Computed values

In₅Ni₁₁ [P2/m] was studied in r²SCAN, where its states at the Fermi level per eV per atom of its element (Ni 3d) equals 0.76, its states at the Fermi level per eV per atom of its element (In 5s) equals 0.061 and its states at the Fermi level per eV per atom of its element (In 5p) equals 0.16. Within r2SCAN+rVV10, Ca₇Sb₃N₂ [I4/mmm] is found to have a nearest neighbours (Ca–N) of 2.39 Å and a nearest neighbours (Ca–Sb) of 3.20 Å. BeCs₂S₂ [P2₁/c] was studied in r2SCAN+rVV10, where its electron density of states mass equals 0.43 m_e, its effective density of conduction states at 300 K equals 7e+18 per cm³, its distance to the next conduction band equals 0.11 eV, its hole mass equals 4.0 m_e, its hole density of states mass equals 6.1 m_e and its effective density of valence states at 300 K equals 3.7e+20 per cm³. InCuY [Pmma] was studied in r²SCAN, where its resistivity times mean free path along worst axis equals 48.6 ×10⁻¹⁶ Ω m². The Mössbauer hyperfine parameters of 237Np in Rb₂NpP₂O₈ [P3̄] was studied in r²SCAN, where its isomer shift against NpAl2 (Np) equals -7 mm/s. Within r²SCAN, In₉Cu₂Ba₃ [Immm] is found to have a unscreened plasma energy of free electrons of 3.32 eV, a least unscreened plasma energy over polarisations of 3.00 eV, a lowest plasmon of 10.59 eV, a plasmonic quality −ε1/ε2 at 633 nm of 0.18, a sunlight absorbed by an opaque piece of 37 % and a daylight through a 10 nm film of 20 %. IrCaF₆ [R3̄] was studied in r²SCAN, where its electron mass (in the ab plane) equals 18 m_e and its electron mass (along c) equals 9.6 m_e. RhNa₂TeO₆ [R3] was studied in HSE06, where its calculated least direct gap equals 2.07 eV.